{"compound": "ordered ZrSe0.5Te1.5", "space_group": "P-3m1", "system": "P-3m1 configuration, 5% heteroatomic pairs", "method": "DFT (LDA)", "remark": "doubtful: it includes the strain energy of another functional's geometry", "energy measured from that of the P3m1 ordering with an unlike-pair fraction of 20% [meV atom⁻¹]": -0.641}
{"compound": "Cd3HgS2Se2", "space_group": "Pm", "method": "HSE06@PBE", "calculated minimum direct band gap [eV]": 1.058}
{"compound": "Sr2AlNbO6", "space_group": "P4/mmm", "method": "HSE06@PBE", "calculated band gap Eg [eV]": 2.5}
{"compound": "ordered GaAs0.25Sb0.75", "space_group": "P-43m", "system": "lattice fixed to that of Ga4PSb3", "method": "DFT-PBEsol", "DOS near EF (about ±0.2 eV) [states/eV per atom]": 0.019, "Voigt–Reuss–Hill shear modulus [GPa]": 33.54, "polycrystalline Young's modulus (Hill) [GPa]": 85.45, "elastic stiffness c11 [GPa]": 94.21, "elastic stiffness c12 [GPa]": 47.36, "elastic stiffness c44 [GPa]": 42.66}
{"compound": "InGaN2", "space_group": "P3m1", "system": "-1% biaxial strain in the (10-10) plane", "method": "PET-OMat-S (machine-learned potential)", "cell volume per atom [Å³ per atom]": 14}
{"compound": "CdS", "space_group": "P63mc", "system": "(10-10) plane strained biaxially by +1%", "method": "DFT (LDA)", "calculated minimum direct band gap [eV]": 0.778, "measured": "unstrained CdS (sphalerite, F-43m): band gap = 2.42 eV (298 K)"}
{"compound": "ordered MoS0.5Se1.5", "space_group": "P3m1", "system": "uniaxial strain ε = +2.4% along [0001]", "method": "DFT-r2SCAN", "calculated band gap Eg [eV]": 0.7}
{"compound": "V5FeO9F3", "space_group": "Amm2", "method": "DFT-r2SCAN", "net spin moment [Bohr magnetons per atom]": 0.7}
{"compound": "ordered In0.5Ga0.5AlO3", "space_group": "Cm", "system": "uniaxial strain ε = +1% along [001]", "method": "DFT (LDA)", "maximum first-shell Al–neighbour separation r_max [Å]": 2.097, "average Poisson strain [%]": -0.560}
{"compound": "CsBa2PI2", "space_group": "P-6m2", "system": "lattice fixed to that of CsBa2PBr2", "method": "GW (G0W0@LDA)", "calculated minimum direct band gap [eV]": 2.369}
{"compound": "ordered In0.5Al0.5O", "space_group": "P63/mmc", "method": "MACE-MPA-0 (machine-learned potential)", "lowest zone-center optical phonon frequency (negative if imaginary) [1/cm]": 47.68}
{"compound": "Al3AsSb2", "space_group": "I-4m2", "method": "WC", "enthalpy of formation [eV per atom]": -0.2}